DFT results

r²SCAN run on InGaZnO₄ with an amorphous structure, O atom (bonded to 2 In, 1 Ga and 1 Zn; 3.02 Å from the defect) at an O vacancy (charge 0; the missing O was bonded to 1 In, 1 Ga and 1 Zn; nearest metals Zn at 1.6 Å, Ga at 1.9 Å, In at 1.9 Å, Ga at 2.6 Å and Ga at 3.0 Å) (remark: such values missed their lab check; a learned potential made the glass) finished: ¹⁷O NMR quadrupolar coupling parameter C_Q = -2.17 MHz, electric field gradient asymmetry parameter = 0.25